thermal ALD of CoSi2 on Co/Si-terminated CoSi2(110) from Co(acac)3, then SiH3CH3, doses: 10 Pa for 2 s then 100 Pa for 10 s, with 5 s purges, acac: acetylacetonate by a mean-field microkinetic model on r2SCAN+rVV10//rev-vdW-DF2 (worse than guessing on published processes) (remark: this model missed its lab check; the model has no sink for the precursor's carbon, so any that stays limits growth; no growth of CoSi2, with solid SiC favoured; that may be false, as this functional puts deposition too far uphill) -> net growth per cycle (GPC) of Co at 400 °C 0.00 atoms/nm², net growth per cycle (GPC) of Si at 400 °C 0.00 atoms/nm²
thermal ALD of Co on Co(0001) using Co(CO)3(NO) and HCHO, doses: 10 Pa for 2 s then 100 Pa for 10 s, with 5 s purges by a mean-field microkinetic model on optB88-vdW//rev-vdW-DF2 (worse than guessing on published processes) (remark: this model missed its lab check; the model has no sink for the precursor's carbon, so any that stays limits growth; saturation is unsure, as dense layers rebuild the surface; no growth of Co, with solid C favoured; that may be false, as this functional puts deposition too far uphill; the precursor alone deposits more if its residues can form a compound; a gap in growth may be false, as a full layer can jam in the model) -> net growth per cycle (GPC) of Co at 300 °C 0.012 atoms/nm²